First-principles data

VW (Fd-3m), +0.75% biaxial strain in the (111) plane / HSE / density of states within about 0.2 eV of the Fermi energy 0.718 states/eV per atom / ⟨v_F⟩ 6.263 10⁵ m/s / ΔE vs. the undeformed cell -1.218 meV per atom / average in-plane stress (tensile positive) -0.423 GPa
CuInSn (F-43m) / r2SCAN+D3(BJ)-ATM / density of states within about 0.2 eV of the Fermi energy 0.338 states/eV per atom / ⟨v_F⟩ 11.62 10⁵ m/s
Al5 Co1 Pt1 (Cm) / SCAN / density of states within about 0.2 eV of the Fermi energy 0.343 states/eV per atom
fluorite-type CoSi2 (Fm-3m), -3% uniaxial strain along [111], other dimensions held / rVV10 / density of states within about 0.2 eV of the Fermi energy 0.350 states/eV per atom / ⟨v_F⟩ 7.273 10⁵ m/s / ΔE vs. the undeformed cell 11.70 meV per atom / axial stress under uniaxial loading (tensile positive) -9.562 GPa